Simulation summary

SnSSe/GaSe (top/bottom) heterobilayer, AbbA CbA, SnSSe layer sequence Se-Sn-S from below, stacking sequence read from the bottom up, capital letters denote anions, lattice-matched by strain by rev-vdW-DF2 (remark: not checked against measurements; sensitive to the choice of valence shells) => total energy minus that of the AbbA BaC structure -4.16 meV per unit cell, interlayer distance between facing atomic planes 3.114 Å